We ran HSE on Al₀.₆₇Sc₀.₃₃N:P (wurtzite, 2.08% of anion sites substituted) (σ = 0, single SQS configuration, Al₃₂Sc₁₆PN₄₇) (remark: the same calculation in r2SCAN+rVV10 missed its lab check) and found that its kt2 (electromechanical coupling) is 19.5 %.

When wurtzite Al0.75Sc0.25N with La on 16.7% of the cation sites ((0001) film at -1% biaxial strain, one quasi-random Al28Sc12La8N48 cell) is calculated with r²SCAN (remark: the same calculation in r2SCAN+rVV10 missed its lab check), the kt2 (electromechanical coupling) is 8.0 %.